First-principles data

Compound & Space group & Functional & Result \\
\hline
HfIr2Pd & P4/mmm & DFT (r2SCAN) & states at the Fermi level per eV per atom of its element (Hf 5d) 0.17; states at the Fermi level per eV per atom of its element (Ir 5d) 0.76; states at the Fermi level per eV per atom of its element (Pd 4d) 0.32 \\
Y2Cu3 & Cmcm & DFT (r2SCAN) & states at the Fermi level per eV per atom of its element (Y 4d) 0.96; states at the Fermi level per eV per atom of its element (Cu 3d) 0.066 \\
Y2TaRu5B2 & P4/mbm & DFT (r2SCAN) & states at the Fermi level per eV per atom of its element (Y 4d) 0.30; states at the Fermi level per eV per atom of its element (Ta 5d) 0.34; states at the Fermi level per eV per atom of its element (Ru 4d) 0.71; states at the Fermi level per eV per atom of its element (B 2p) 0.22 \\
Ti4In3 & P6/mmm & DFT (r2SCAN) & states at the Fermi level per eV per atom of its element (Ti 3d) 0.66; states at the Fermi level per eV per atom of its element (In 5s) 0.014; states at the Fermi level per eV per atom of its element (In 5p) 0.081 \\
La3Mg2Al & P4/mmm & DFT (r2SCAN) & states at the Fermi level per eV per atom of its element (La 5d) 1.07; states at the Fermi level per eV per atom of its element (La 4f) 0.12; states at the Fermi level per eV per atom of its element (Al 3p) 0.44 \\
HfPdAu & I4mm & DFT (r2SCAN) & states at the Fermi level per eV per atom of its element (Hf 5d) 0.52; states at the Fermi level per eV per atom of its element (Pd 4d) 0.098; states at the Fermi level per eV per atom of its element (Au 5d) 0.039 \\
IrAuSn4 & P4/mmm & DFT (r2SCAN) & states at the Fermi level per eV per atom of its element (Ir 5d) 0.41; states at the Fermi level per eV per atom of its element (Au 5d) 0.11; states at the Fermi level per eV per atom of its element (Sn 5s) 0.11; states at the Fermi level per eV per atom of its element (Sn 5p) 0.25 \\
LaYAu2Bi4 & P4mm & r²SCAN+rVV10 & states at the Fermi level per eV per atom of its element (La 5d) 0.29; states at the Fermi level per eV per atom of its element (La 4f) 0.14; states at the Fermi level per eV per atom of its element (Y 4d) 0.30; states at the Fermi level per eV per atom of its element (Au 5d) 0.060; states at the Fermi level per eV per atom of its element (Bi 6s) 0.028; states at the Fermi level per eV per atom of its element (Bi 6p) 0.41 \\
hafnium dodecaboride & Fm-3m & DFT (r2SCAN) & states at the Fermi level per eV per atom of its element (Hf 5d) 0.32; states at the Fermi level per eV per atom of its element (B 2p) 0.071 \\
TaNbMn & I4mm & DFT (r2SCAN) & states at the Fermi level per eV per atom of its element (Ta 5d) 0.27; states at the Fermi level per eV per atom of its element (Nb 4d) 0.34; states at the Fermi level per eV per atom of its element (Mn 3d) 0.33 \\
Sr2Pd2Au15 & R-3m & DFT (r2SCAN) & states at the Fermi level per eV per atom of its element (Sr 4d) 0.27; states at the Fermi level per eV per atom of its element (Pd 4d) 0.28; states at the Fermi level per eV per atom of its element (Au 5d) 0.087 \\
Sr2Pd4AuGa3 & P-4m2 & DFT (r2SCAN) & states at the Fermi level per eV per atom of its element (Sr 4d) 0.40; states at the Fermi level per eV per atom of its element (Pd 4d) 0.25; states at the Fermi level per eV per atom of its element (Au 5d) 0.11; states at the Fermi level per eV per atom of its element (Ga 4s) 0.071; states at the Fermi level per eV per atom of its element (Ga 4p) 0.64 \\
Sc2Rh4ZnIn & P4/mmm & DFT (r2SCAN) & states at the Fermi level per eV per atom of its element (Sc 3d) 0.32; states at the Fermi level per eV per atom of its element (Rh 4d) 0.28; states at the Fermi level per eV per atom of its element (Zn 3d) 0.008; states at the Fermi level per eV per atom of its element (In 5s) 0.053; states at the Fermi level per eV per atom of its element (In 5p) 0.33 \\
Sc6AsTe3S2 & C2/m & DFT (r2SCAN) & states at the Fermi level per eV per atom of its element (Sc 3d) 0.76; states at the Fermi level per eV per atom of its element (As 4s) 0.004; states at the Fermi level per eV per atom of its element (As 4p) 0.048; states at the Fermi level per eV per atom of its element (Te 5s) 0.004; states at the Fermi level per eV per atom of its element (Te 5p) 0.071; states at the Fermi level per eV per atom of its element (S 3p) 0.028 \\
Nb6MoRu5 & Immm & DFT (r2SCAN) & states at the Fermi level per eV per atom of its element (Nb 4d) 0.98; states at the Fermi level per eV per atom of its element (Mo 4d) 0.24; states at the Fermi level per eV per atom of its element (Ru 4d) 0.76 \\
Ti3Ru4Ga & Pmmm & DFT (r2SCAN) & states at the Fermi level per eV per atom of its element (Ti 3d) 0.27; states at the Fermi level per eV per atom of its element (Ru 4d) 0.25; states at the Fermi level per eV per atom of its element (Ga 4s) 0.026; states at the Fermi level per eV per atom of its element (Ga 4p) 0.21 \\
Pd3Pb2As & Cmc2_1 & DFT (r2SCAN) & states at the Fermi level per eV per atom of its element (Pd 4d) 0.19; states at the Fermi level per eV per atom of its element (Pb 6s) 0.076; states at the Fermi level per eV per atom of its element (Pb 6p) 0.30; states at the Fermi level per eV per atom of its element (As 4s) 0.037; states at the Fermi level per eV per atom of its element (As 4p) 0.31 \\
Sr3Ga4Ge2 & C2/m & DFT (r2SCAN) & states at the Fermi level per eV per atom of its element (Sr 4d) 0.40; states at the Fermi level per eV per atom of its element (Ga 4s) 0.017; states at the Fermi level per eV per atom of its element (Ga 4p) 0.21; states at the Fermi level per eV per atom of its element (Ge 4s) 0.016; states at the Fermi level per eV per atom of its element (Ge 4p) 0.15 \\
Sc3MgRu4 & R-3m & DFT (r2SCAN) & states at the Fermi level per eV per atom of its element (Sc 3d) 0.28; states at the Fermi level per eV per atom of its element (Ru 4d) 1.23 \\
SrAgGa & Pnma & DFT (r2SCAN) & states at the Fermi level per eV per atom of its element (Sr 4d) 0.43; states at the Fermi level per eV per atom of its element (Ag 4d) 0.059; states at the Fermi level per eV per atom of its element (Ga 4s) 0.044; states at the Fermi level per eV per atom of its element (Ga 4p) 0.81 \\
LaMg2Pd & Cmcm & DFT (r2SCAN) & states at the Fermi level per eV per atom of its element (La 5d) 1.05; states at the Fermi level per eV per atom of its element (La 4f) 0.10; states at the Fermi level per eV per atom of its element (Pd 4d) 0.10 \\
CrMn2GaC & P4/mmm & DFT (r2SCAN) & states at the Fermi level per eV per atom of its element (Cr 3d) 0.77; states at the Fermi level per eV per atom of its element (Mn 3d) 0.37; states at the Fermi level per eV per atom of its element (Ga 4s) 0.012; states at the Fermi level per eV per atom of its element (Ga 4p) 0.14; states at the Fermi level per eV per atom of its element (C 2p) 0.085 \\
Ti2Nb6Pt & C2/m & DFT (r2SCAN) & states at the Fermi level per eV per atom of its element (Ti 3d) 1.44; states at the Fermi level per eV per atom of its element (Nb 4d) 0.90; states at the Fermi level per eV per atom of its element (Pt 5d) 0.23 \\
NiPtCuZn & F-43m & DFT (r2SCAN) & states at the Fermi level per eV per atom of its element (Ni 3d) 0.27; states at the Fermi level per eV per atom of its element (Pt 5d) 0.11; states at the Fermi level per eV per atom of its element (Cu 3d) 0.12; states at the Fermi level per eV per atom of its element (Zn 3d) 0.009 \\